First-principles data

[MS-B86bl] orthorhombic NbFeNiIn [No. 44]: net magnetization = 0.49 μ_B/atom
[PET-OMat-S (machine-learned potential)] In5P3S3 [Pmm2]: cell volume per atom = 27.6 Å³ per atom
[DFT-PBEsol] monoclinic ordered Cs2PtSTe0.5Se0.5 [No. 8]: calculated energy band gap = 0.99 eV
[DFT-PBEsol] ScZnGaIn [Pmmm]: Poisson's ratio (Voigt–Reuss–Hill average) = 0.232, polycrystalline longitudinal sound velocity = 4.746 km/s, polycrystalline transverse sound velocity = 2.805 km/s, Debye temperature from elastic constants = 353.2 K
[r2SCAN+rVV10] monoclinic ordered WSe0.5STe0.5 [No. 8], +1% uniaxial deformation along [001]: cell volume per atom = 20.8 Å³ per atom
[DFT-r2SCAN] tetragonal RbFe2As2 [No. 139]: cell volume per atom = 20.4 Å³ per atom
[PET-OMat-S (machine-learned potential)] tetragonal Zn3PtGa4 [No. 123]: formation energy per atom = -0.08 eV atom⁻¹
[rVV10] rhombohedral Ga2PbBr6 [No. 146], (0001) in-plane biaxial strain of -3%: E(ε) − E(0) = 6.304 meV atom⁻¹, mean in-plane stress σ_∥ (positive = tensile) = -1.104 GPa
[HSEsol] cubic ZrFeRhGa [No. 216], (001) in-plane biaxial strain of +1.5%: cell volume per atom = 14.4 Å³ per atom
[AM05] Na6Ga2As3P [Cm]: m_h* (harmonic average over directions) = 0.823 mₑ
[r2SCAN+rVV10] tetragonal silver tungsten sulfide [No. 121], +3% uniaxial deformation along [100]: E(ε) − E(0) = 4.190 meV atom⁻¹, uniaxial stress (tension positive) = 1.817 GPa
[PBEsol+DMFT] rhombohedral YNiAuZn [No. 160]: max. long-lived d moment (PM state) = 0.051 Bohr magnetons, highest instantaneous on-site magnetic moment of the d electrons = 0.938 Bohr magnetons, quasiparticle mass enhancement = 1.112